First-principles data

Calculations on the reaction Si3H8* → SiH3SiH2* + SiH3* on Si-terminated IrSi(011) (axes b < a < c) precovered with 2.5 CH2CHCH2 per nm² (1.57 nm² cell) with harmonic transition-state theory on RPBE//rev-vdW-DF2 (remark: the layer rearranges into a higher form than its reference, and a lower one may exist; the path may rise further; only an estimate, as no saddle converged; further bonds break past the saddle) yield a log10 of the site-normalized backward rate constant in s⁻¹ at unit coverages, 300 °C of -16.7 and a base-10 logarithm of the reaction probability per incident gas molecule at 300 °C, if not blocked by the layer of -24.2.

With harmonic transition-state theory on RPBE//rev-vdW-DF2, we obtain for Ru(acac)2(a) + O(a) = Ru(acac)(a) + CH3C(O)2CHC(CH3)O(a) on Ru(10-11) (acac: acetylacetonate) (remark: close to its periodic image, so may depend on the cell's size; the path may rise further; a much lower path may exist; only an estimate, as no saddle converged) a log10 of the site-normalized backward rate constant in s⁻¹ at unit coverages, 300 °C of -5.2.

Calculations on the reaction Pt(CH3)2(Cp)* → Pt(CH3)2* + (Cp)* on Si-terminated PtSi(011) (axes b < a < c) with harmonic transition-state theory on RPBE//rev-vdW-DF2 (remark: a pose with a barely broken bond is lower; the barrier may be too low, as DFT didn't follow the whole path) yield a log10 of the site-normalized backward rate constant in s⁻¹ at unit coverages, 300 °C of 0.6.

Calculations on the surface step SiH3CH3(ads) → CH3(ads) + SiH3(ads) on Ni/Si-terminated NiSi(111) with a preadsorbed PF3 coverage of 2.6 nm⁻² (1.16 nm² surface supercell) with harmonic transition-state theory on RPBE//rev-vdW-DF2 yield a log10 of the site-normalized backward rate constant in s⁻¹ at unit coverages, 300 °C of -12.2 and a base-10 logarithm of the reaction probability per incident gas molecule at 300 °C, if not blocked by the layer of -23.3.

Calculations on the reaction H2O* → OH* + H* on Mo(321) precovered with 3.0 (CH3)3CN per nm² (1.67 nm² cell) with harmonic transition-state theory on RPBE//rev-vdW-DF2 (remark: the layer has a lower arrangement that the search missed; counts from the reactant's rearranged layer; the top may be too high, as its layer is in a higher form than the reactant's; the search may have missed a lower arrangement of the layer) yield a log10 of the site-normalized backward rate constant in s⁻¹ at unit coverages, 300 °C of -7.1.

Calculations on the reaction Ti(N(CH3)2)3(Cp)* → Ti(N(CH3)2)3* + (Cp)* on Si/Ti-terminated C54-TiSi2(131) (axes a < b < c) with harmonic transition-state theory on RPBE//rev-vdW-DF2 yield a log10 of the site-normalized backward rate constant in s⁻¹ at unit coverages, 300 °C of -10.7 and a log10 of the fraction of gas-phase collisions with the surface that lead to reaction at 300 °C of -11.7.

With harmonic transition-state theory on optB88-vdW//rev-vdW-DF2, we obtain for *Al(CH3)3I + *Cu → *Al(CH3)2I + *Cu(CH3) on CuAl2(101) (θ phase, Al/Cu-terminated) (remark: the same calculation in rev-vdW-DF2 missed its lab check on barriers; an adsorbate has partly split; the saddle is only one stage's, and another may be higher; DFT didn't follow the whole path) a log10 of the site-normalized backward rate constant in s⁻¹ at unit coverages, 300 °C of 6.0.

With harmonic transition-state theory on rev-vdW-DF2, we obtain for the reaction AlH(CH3)2* → AlH(CH3)* + CH3* on Al/Ni-terminated NiAl(110) precovered with 3.0 (EtCp) per nm² (1.64 nm² cell) (remark: this method missed its lab check on clean surfaces' barriers; an adsorbed state may be short-lived; the saddle has no imaginary mode on a rigid slab) a log10 of the site-normalized backward rate constant in s⁻¹ at unit coverages, 300 °C of 10.1.

With harmonic transition-state theory on RPBE//rev-vdW-DF2, we obtain for SiH2I2* → SiH2I* + I* on Mo3Si(110), Si-terminated, 3.7 PF3 nm⁻² precoverage (1.35 nm² surface supercell) (remark: the layer rearranges into a higher form than its reference, and a lower one may exist; only an estimate, as no saddle converged) a log10 of the site-normalized backward rate constant in s⁻¹ at unit coverages, 300 °C of 3.3 and a base-10 logarithm of the reaction probability per incident gas molecule at 300 °C, if not blocked by the layer of -15.1.

With harmonic transition-state theory on optB88-vdW//rev-vdW-DF2, we obtain for the reaction SiH4* + Cl* → SiH3* + HCl* on Rh(211) precovered with 5.6 Cl per nm² (1.07 nm² surface supercell) (remark: the same calculation in rev-vdW-DF2 missed its lab check on clean surfaces' barriers; an adsorbed state may be short-lived; only an estimate, as no saddle converged) a log10 of the site-normalized backward rate constant in s⁻¹ at unit coverages, 300 °C of -3.7.

With harmonic transition-state theory on rev-vdW-DF2, we obtain for the reaction TiCpCl2* → TiCl2* + (Cp)* on Si/Ti-terminated Ti5Si3(0001) (remark: this method missed its lab check on barriers; the program warned about an electronic state) a log10 of the site-normalized backward rate constant in s⁻¹ at unit coverages, 300 °C of 8.9.

With harmonic transition-state theory on RPBE//rev-vdW-DF2, we obtain for the reaction BH3* + F* → BH2* + HF* on Ir(211) precovered with 12.8 F per nm² (1.09 nm² surface supercell) (remark: a bond is so stretched that an adsorbate may be little more than its pieces; the layer rearranges into a higher form than its reference, and a lower one may exist; an adsorbed state may be short-lived) a log10 of the site-normalized backward rate constant in s⁻¹ at unit coverages, 300 °C of -2.4.

With harmonic transition-state theory on r2SCAN+rVV10//rev-vdW-DF2, we obtain for the reaction PtF6* + Zn* → PtF5* + ZnF* on Pt(111) (remark: the same calculation in rev-vdW-DF2 missed its lab check on barriers; a lower minimum than the products' lies just after the saddle; no saddle was found on the path) a log10 of the site-normalized backward rate constant in s⁻¹ at unit coverages, 300 °C of -1.8.

Calculations on the reaction EtCpH* → (EtCp)* + H* on Si-terminated NiSi2(111) precovered with 13.0 Si per nm² (1.15 nm² cell, EtCpH: 1-ethylcyclopentadiene) with harmonic transition-state theory on RPBE//rev-vdW-DF2 (remark: the surface itself rearranges; the layer rearranges into a higher form than its reference, and a lower one may exist; the barrier may be too high, as the path starts above the reactants' lowest state) yield a log10 of the site-normalized backward rate constant in s⁻¹ at unit coverages, 300 °C of 7.0.

With harmonic transition-state theory on RPBE//rev-vdW-DF2, we obtain for the reaction Mo(NH3)Cp2* → Mo(NH3)(Cp)* + (Cp)* on Mo/N-terminated β-Mo2N(001) (remark: the barrier may be far too high, as the path may not begin at the reactant's lowest pose; no saddle was found on the path) a log10 of the site-normalized backward rate constant in s⁻¹ at unit coverages, 300 °C of 9.1.

Calculations on SiH2I2(ads) → SiHI2(ads) + H(ads) on Si-terminated NbSi2(10-12) with harmonic transition-state theory on RPBE//rev-vdW-DF2 (remark: the barrier may be far too high, as the top wasn't joined to the reactant; it probably has a faster way to split; no saddle, as the path falls straight to the products; further bonds break past the saddle) yield a log10 of the site-normalized backward rate constant in s⁻¹ at unit coverages, 300 °C of 8.5 and a log10 of the fraction of gas-phase collisions with the surface that lead to reaction at 300 °C of -3.5.